First-principles data

β-Ga2O3 (C2/m) with Nb on 1.67% of the Ga sites (6.3×10²⁰ cm⁻³) (periodic array of neutral dopants, site beside 6 O, at the undoped r2SCAN lattice, site symmetry m, no spin-orbit coupling) was studied in LAK on r2SCAN geometries (remark: not checked against measurements; dopant states pin the Fermi level, so the carrier count is an estimate), where its computed mean energy of the majority-spin Nb d level in the gap relative to the VBM equals 2.86 eV, its computed bottom edge of the Nb d level (majority spin) in the gap relative to the VBM equals 2.86 eV, its computed maximum energy of the majority-spin Nb d-derived gap states above the VBM equals 2.87 eV, its electron filling of the spin-majority Nb d-derived gap level equals 100 % and its localisation on the Nb atom of the majority-spin in-gap Nb d band equals 80 %.